Mg2Cu3Ga (P63/mmc), Sn substituting for Ga, 25% Sn / TPSS (remark: doubtful) / DOS within ~0.4 eV of E_F: 0.283 states/eV per atom
PtIn5 (I4/mcm, No. 140), neutral missing Pt atom (V_Pt), periodic cell with 24 atoms / r2SCAN / DOS within ~0.4 eV of E_F: 0.323 states/eV per atom
Sc8Hf2Zr (P-1), Ti substituting for Sc (next to 2 Hf, 9 Sc and 1 Zr), 1 in 24 / PBEsol / DOS within ~0.4 eV of E_F: 1.497 states/eV per atom
TaSn3S7Se (P3m1, No. 156), neutral missing S atom (V_S) (site 5 of 7), periodic cell with 36 atoms / rev-vdW-DF2 / DOS within ~0.4 eV of E_F: 0.181 states/eV per atom
AgNiPtO4 (Imma, No. 74), neutral missing Ag atom (V_Ag), periodic cell with 28 atoms / PBEsol / DOS within ~0.4 eV of E_F: 0.273 states/eV per atom / spin polarisation of the electronic states near the Fermi level: 64.98 % / total spin moment per cell: 3 μ_B / max. atomic spin moment m_s: 0.623 μ_B
LaZr2Ir2 (I4/mmm, No. 139), neutral native Ir interstitial (Ir_i), periodic cell with 25 atoms / r2SCAN-L / DOS within ~0.4 eV of E_F: 0.720 states/eV per atom
Ta3Mo13 (Pm-3m) / PBEsol (remark: doubtful) / DOS within ~0.4 eV of E_F: 0.469 states/eV per atom / Voigt–Reuss–Hill shear modulus: 124.9 GPa / isotropic Young's modulus in the Voigt–Reuss–Hill (VRH) scheme: 324.5 GPa / elastic stiffness constant C11: 485.1 GPa / ν (Hill average): 0.299 / longitudinal sound speed in the polycrystalline material: 6.061 km/s
δ′-Ti2N (I41/amd, No. 141), W at the Ti position (W_Ti), substituted fraction x = 1/20 / r2SCAN / DOS within ~0.4 eV of E_F: 0.481 states/eV per atom
Sc5Ge2Te2 (Cmce, No. 64), Si at the Ge position (Si_Ge), substituted fraction x = 1/8 / r2SCAN+SOC / DOS within ~0.4 eV of E_F: 0.787 states/eV per atom
SnGe3 (Cm, No. 8), Si at the Ge position (Si_Ge) (site 4 of 12), substituted fraction x = 1/36 / r2SCAN+SOC / DOS within ~0.4 eV of E_F: 0.055 states/eV per atom
Hf3V2Se10 (P-1) / r2SCAN+rVV10 / DOS within ~0.4 eV of E_F: 0.400 states/eV per atom / spin polarisation of the electronic states near the Fermi level: 64.22 % / max. atomic spin moment m_s: 1.535 μ_B
BaAgO2 (P4/mmm, No. 123) / mBEEF / DOS within ~0.4 eV of E_F: 0.159 states/eV per atom